PBEsol run on P21/c-HfO2, epitaxial constraint: polar phase (101), biaxial strain 0%, orientation chosen by lowest energy for this phase (remark: not checked against measurements; the monoclinic phase is strongly distorted) finished: shortest edge of the pseudocubic cell = 5.018 Å, middle edge of the pseudocubic cell = 5.139 Å, longest edge of the pseudocubic cell = 5.503 Å
rev-vdW-DF2 run on cyclo[CCCHCHCHCH] adsorbed on Ru(10-15) (remark: this method missed its lab check) finished: formation energy (against CH4(g) and H2(g)) = 4.91 eV
r2SCAN run on hexagonal close-packed Zn (remark: not checked against measurements) finished: electron-phonon coupling constant λ = 0.532, transport electron-phonon coupling constant λ_tr (along a) = 0.432, transport electron-phonon coupling constant λ_tr (along c) = 0.820, logarithmic average phonon energy ω_log = 9.40 meV [measured: electron–phonon coupling constant = 0.38 (hcp)]
ωB97M-V/SMD//B3LYP-D4 run on second transition state in the aqueous cleavage of the Si-O bond of Si(OH)3-OB(OH)2 (a cluster model of borosilicate glass) by water, 3 further explicit waters, in pure water, associative path; at this point: 2 H transfers finished: Si-O Wiberg bond order (bond to the leaving group) = 0.53, intrinsic atomic orbital charge on the central Si = 1.88 e, intrinsic atomic orbital charge on the leaving O = -0.89 e
RPBE//rev-vdW-DF2 run on elementary step CH3NHCCH* → CH3NCCH* + H* at the Al/Co-terminated (110) surface of CoAl (remark: not checked against measurements) finished: reaction energy (each species adsorbed separately) = 0.14 eV
r²SCAN+rVV10//rev-vdW-DF2 run on AlH3Cl* → AlH3* + Cl* on Mo(110) (remark: the same calculation in rev-vdW-DF2 missed its lab check; a bond is so stretched that an adsorbate may be little more than its pieces) finished: activation barrier from the adsorbed reactant = 0.33 eV
ωB97M-V/SMD//B3LYP-D4 run on the second intermediate in the aqueous cleavage of the Ga-P bond of Ga(OH)2(H2O)-PH2 (a cluster model of GaP) by HF, 4 further explicit waters, etchant at 1 mol/L, a path on which the metal first binds the new group; at this point: with the bond whole and a new group other than water on the metal finished: Ga-P Wiberg bond order (bond to the leaving group) = 0.42, intrinsic atomic orbital charge on the central Ga = 1.26 e, intrinsic atomic orbital charge on the leaving P = 0.22 e, Ga-F Wiberg bond order (new bond) = 0.53
ωB97X-D3(BJ) run on gaseous Al(N(CH3)2)(CH3)2 finished: dipole moment = 0.17 D
PBEsol (partly with r²SCAN force constants) + T-matrix and Boltzmann transport run on wurtzite GaN, Y on the Ga site, charge state 0, 1×10²⁰ defects per cm³ (remark: the same calculation in r2SCAN missed its lab check; from a small supercell, whose images affect the defect strongly) finished: mean phonon-defect scattering rate (1 THz) = 0.20 ns⁻¹, mean phonon-defect scattering rate (1.5 THz) = 1.2 ns⁻¹, mean phonon-defect scattering rate (2 THz) = 5.1 ns⁻¹, mean phonon-defect scattering rate (3 THz) = 99 ns⁻¹, mean phonon-defect scattering rate (4 THz) = 71 ns⁻¹, mean phonon-defect scattering rate (6 THz) = 24 ns⁻¹
ωB97M-V//ωB97X-D3(BJ) run on gaseous W(NO), name: nitrosyltungsten (remark: the doublet is spin-contaminated, so the true gap may differ much; a ground state's spin is unsure; spin-contaminated) finished: electronic energy of the doublet relative to the quartet = 0.09 eV
rev-vdW-DF2//r²SCAN+rVV10 run on H-terminated Si(001)-(2×1) with one Sn atom in the nearest equivalent surface site not bonded to the reaction site, reaction H* + H* → H2(g) (recombinative desorption) at the two atoms of one dimer (Si-H and Si-H), 2.36 nm² supercell (remark: not checked against measurements) finished: reaction energy (to the separated products) = 1.95 eV, reaction energy (to the adsorbed products, before desorption) = 1.89 eV, desorption energy of the gaseous product = 0.06 eV
B3LYP-D4/C-PCM run on the transition state in the aqueous cleavage of the Ge-Te bond of GeH2(OH)-TeGeH3 (a cluster model of GeTe) by HCl, 3 further explicit waters, etchant at 1 mol/L, its parts already together, direct path with no adduct; at this point: Ge-Cl forms and Ge-Te breaks finished: Ge-Te distance (bond to the leaving group) = 3.048 Å, magnitude of the imaginary frequency = 37 cm-1, Ge-Cl distance (forming bond) = 2.356 Å, angle between the forming bond and the bond to the leaving group = 176 degrees